First-principles data

bare Ti(0001) substrate, ordered monolayer of the thiol C4H10S (R-SH → RS* + ½ H2, R = butyl), 4.49 molecules per nm², 1 per cell
functional: r2SCAN+rVV10 on rev-vdW-DF2 geometries
remark: not checked against measurements; r2SCAN+rVV10's magnetism here may be an artefact
work function of the surface without the monolayer: 4.63 eV